Cu₃Bi (space group Pmmn) by PET-OMat-S (machine-learned potential) -> formation energy 0.14 eV/atom
ordered ZrS₁.₅Se₀.₅ (space group C2/m) by PET-MAD-S 1.6+D3(BJ) (machine-learned potential) -> formation energy -1.81 eV/atom
Co₂Sb₃ (space group R-3c) by DFT-HSE06 (remark: doubtful: it includes the strain energy of another functional's geometry) -> formation energy 0.03 eV/atom
ZrSn₃O₈ (space group Cm) by DFT-PBEsol -> formation energy -2.09 eV/atom
YSc₂Al₂N₅ (space group R3m) by DFT-r2SCAN -> formation energy -1.72 eV/atom
ScZr₄TiSn₄ (space group P4/m) by PET-OMat-S (machine-learned potential) -> formation energy -0.48 eV/atom
BeCd4Se3Te2 (space group Imm2) by SevenNet-l3i5 (machine-learned potential) -> formation energy -0.53 eV/atom
KLaHf₂O₆ (space group Amm2), started as Amm2 by LAK (remark: doubtful: it includes the strain energy of another functional's geometry) -> formation energy -3.69 eV/atom
VMoPt₁₄ (space group Imm2) by DFT-r2SCAN -> formation energy -0.14 eV/atom
ordered ZnS₀.₅Se₀.₅ (space group Pmn2₁) by DFT-r2SCAN -> formation energy -0.90 eV/atom
Pb₂CdHgSe₄ (space group I-42m) by DFT-r2SCAN -> formation energy -0.43 eV/atom
NaLaCu₂I₆ (space group R-3) by DFT-PBEsol -> formation energy -1.02 eV/atom